[r2SCAN+rVV10 on r2SCAN geometries] excess Na atom in non-crystalline Al2SiO5, charge state +1, averaged over cells (remark: not checked against measurements; a learned potential made the glass): ΔE‡ for 10 Å migration from the lowest-energy site = 1.60 eV
[r2SCAN+rVV10 on r2SCAN geometries] an extra Al atom in amorphous GeO2, charge +1, mean over cells (remark: not checked against measurements; a learned potential made the glass; a lower path may be missing): ΔE‡ for 10 Å migration from the lowest-energy site = 3.70 eV
[r2SCAN+rVV10 on r2SCAN geometries] an extra Na atom in hydrogenated amorphous silicon carbonitride (SiCN:H) with 39% H, charge 0, mean over cells (remark: not checked against measurements; the glass is a bond-switching model; charge or spin leaves the guest in some cells): ΔE‡ for 10 Å migration from the lowest-energy site = 0.87 eV
[r²SCAN] an extra Li atom in borophosphosilicate glass with three B and two P to 14 Si, charge +1, mean over cells (remark: not checked against measurements; the glass is a bond-switching model): ΔE‡ for 10 Å migration from the lowest-energy site = 1.51 eV
[r2SCAN+rVV10 on r2SCAN geometries] an extra Al atom in amorphous In2O3, charge +3, mean over cells (remark: not checked against measurements; a learned potential made the glass): ΔE‡ for 10 Å migration from the lowest-energy site = 3.16 eV
[r2SCAN+rVV10 on r2SCAN geometries] interstitial Ru atom in hydrogenated amorphous silicon containing 10 at.% hydrogen, charge state +1, averaged over cells (remark: not checked against measurements; a learned potential made the glass; a saddle is unconfirmed; a lower path may be missing; charge or spin leaves the guest in some cells): ΔE‡ for 10 Å migration from the lowest-energy site = 2.18 eV
[PBEsol on r2SCAN geometries] excess La atom in non-crystalline Al2SiO5, charge state +3, averaged over cells (remark: not checked against measurements; a learned potential made the glass; a lower path may be missing): ΔE‡ for 10 Å migration from the lowest-energy site = 3.94 eV
[r2SCAN+rVV10 on r2SCAN geometries] interstitial Al impurity in hydrogenated silicon carbonitride dielectric (amorphous SiCN:H, [H] = 21 at.%), charge state 0, averaged over cells (remark: not checked against measurements; the glass is a bond-switching model; the guest binds to a flaw of the glass in some cells; charge or spin leaves the guest in some cells; a lower path may be missing): ΔE‡ for 10 Å migration from the lowest-energy site = 5.42 eV
[DD-PBE0 on r2SCAN geometries] extra Na atom in organosilicate glass (SiCOH) with one methyl group to each Si, charge state 0, averaged over cells (remark: not checked against measurements; the glass is a bond-switching model): ΔE‡ for 10 Å migration from the lowest-energy site = 0.68 eV
[r2SCAN+rVV10 on r2SCAN geometries] isolated Cu atom dissolved in compacted a-SiO2, charge state +1, averaged over cells (remark: not checked against measurements; the glass is a bond-switching model): ΔE‡ for 10 Å migration from the lowest-energy site = 0.71 eV
[HSE06 on r2SCAN geometries] excess K atom in non-crystalline MgSiO3, charge state +1, averaged over cells (remark: not checked against measurements; a learned potential made the glass; a lower path may be missing): ΔE‡ for 10 Å migration from the lowest-energy site = 2.82 eV
[PBEsol on r2SCAN geometries] added Ni atom in a-SiN:H (H content 20 at.%), charge state +1, averaged over cells (remark: not checked against measurements; the glass is a bond-switching model): ΔE‡ for 10 Å migration from the lowest-energy site = 1.56 eV
[r2SCAN+rVV10 on r2SCAN geometries] excess Li atom in non-crystalline Si2N2O, charge state 0, averaged over cells (remark: not checked against measurements; a learned potential made the glass; charge or spin leaves the guest in some cells; an electronic state is unsure; the guest binds to a flaw of the glass in some cells): ΔE‡ for 10 Å migration from the lowest-energy site = 1.43 eV
[DD-PBE0 on r2SCAN geometries] excess Al atom in non-crystalline Sc2O3, charge state +3, averaged over cells (remark: not checked against measurements; a learned potential made the glass; a lower path may be missing): ΔE‡ for 10 Å migration from the lowest-energy site = 3.87 eV
[HSE06 on r2SCAN geometries] excess Zn atom in non-crystalline Si4O5N2, charge state 0, averaged over cells (remark: not checked against measurements; a learned potential made the glass): ΔE‡ for 10 Å migration from the lowest-energy site = 2.25 eV
[DD-PBE0 on r2SCAN geometries] excess Cu atom in non-crystalline SrTiO3, charge state +1, averaged over cells (remark: not checked against measurements; a learned potential made the glass): ΔE‡ for 10 Å migration from the lowest-energy site = 1.43 eV
[HSE06 on r2SCAN geometries] added Na atom in borophosphosilicate glass, 3 B + 2 P per 14 Si, charge state +1, averaged over cells (remark: not checked against measurements; the glass is a bond-switching model): ΔE‡ for 10 Å migration from the lowest-energy site = 1.31 eV
[r2SCAN+rVV10 on r2SCAN geometries] excess Mg atom in non-crystalline TiO2, charge state +2, averaged over cells (remark: not checked against measurements; a learned potential made the glass): ΔE‡ for 10 Å migration from the lowest-energy site = 2.36 eV
[r²SCAN] an extra Mo atom in amorphous HfAl2O5, charge 0, mean over cells (remark: not checked against measurements; a learned potential made the glass; a saddle is unconfirmed; a lower path may be missing): ΔE‡ for 10 Å migration from the lowest-energy site = 3.35 eV
[r²SCAN] additional Ir atom in F-doped silica glass (SiOF) with 7% F, charge state 0, averaged over cells (remark: not checked against measurements; the glass is a bond-switching model): ΔE‡ for 10 Å migration from the lowest-energy site = 2.11 eV
[r²SCAN] an extra Co atom in hydrogenated amorphous silicon carbide (SiC:H) with 42% H, charge 0, mean over cells (remark: not checked against measurements; the glass is a bond-switching model; a lower path may be missing): ΔE‡ for 10 Å migration from the lowest-energy site = 2.24 eV
[HSE06 on r2SCAN geometries] additional K atom in F-doped silica glass (SiOF) with 7% F, charge state +1, averaged over cells (remark: not checked against measurements; the glass is a bond-switching model): ΔE‡ for 10 Å migration from the lowest-energy site = 1.04 eV
[DD-PBE0 on r2SCAN geometries] excess Rb atom in non-crystalline Al2O3, charge state +1, averaged over cells (remark: not checked against measurements; a learned potential made the glass; a lower path may be missing): ΔE‡ for 10 Å migration from the lowest-energy site = 4.79 eV
[PBEsol on r2SCAN geometries] an extra La atom in amorphous InGaZnO4, charge +3, mean over cells (remark: not checked against measurements; a learned potential made the glass; a lower path may be missing): ΔE‡ for 10 Å migration from the lowest-energy site = 3.35 eV